Simulation summary

With PBEsol, we obtain for a (100)-oriented surface of LaNiBP in P4/nmm, tetragonal (slab thickness = 12.1 Å) a DOS near E_F (about ±0.2 eV) of 0.384 states/eV per atom.
With LDA, we obtain for a nanosheet of YTaSe6 in Pm, monoclinic (1 ML) a DOS near E_F (about ±0.2 eV) of 0.231 states/eV per atom.
With rev-vdW-DF2, we obtain for a sheet of FeI2 in P-3m1 (1 layer) (remark: not the ground state) a DOS near E_F (about ±0.2 eV) of 1.105 states/eV per atom, a spin polarization ratio near the Fermi energy of -96.78 % and a largest single-site spin moment (m_max) of 3.362 μ_B.
With PBEsol, we obtain for a (001)-oriented surface of Pt (slab thickness = 9.9 Å) a DOS near E_F (about ±0.2 eV) of 1.868 states/eV per atom.